Simulation summary

At the r2SCAN+rVV10 level, a free-standing ZrO2 slab (parent phase: antipolar orthorhombic Pbca, orientation: (010), cation layers: 6) (indexed on a 10.1 × 5.3 × 5.1 Å cell, with 2 × (O replaced by NH) on each face per 51 Å² cell) (remark: not checked against measurements) shows a mean bond length of O bound to 3 cations (at the surface) of 2.12 Å, a mean Bader charge of O bound to 3 cations (at the surface) of -1.34 e, a mean bond length of O bound to 4 cations (at the surface) of 2.21 Å and a mean Bader charge of O bound to 4 cations (at the surface) of -1.36 e. According to r2SCAN+rVV10, an unsupported 8-cation-layer Hf0.5Zr0.5O2 (100) slab cleaved from the tetragonal P42/nmc phase (indexed on a 3.6 × 3.6 × 5.2 Å cell, Hf and Zr in alternate planes, with 2 H2O taken up on each face per 37 Å² cell) (remark: not checked against measurements) has a mean bond length of O bound to 3 cations (at the surface) of 2.10 Å, a mean Bader charge of O bound to 3 cations (at the surface) of -1.31 e, a mean bond length of OH bound to 1 cation (at the surface) of 2.08 Å, a mean Bader charge of OH bound to 1 cation (at the surface) of -0.70 e, a mean bond length of OH bound to 2 cations (at the surface) of 2.23 Å and a mean Bader charge of OH bound to 2 cations (at the surface) of -0.71 e.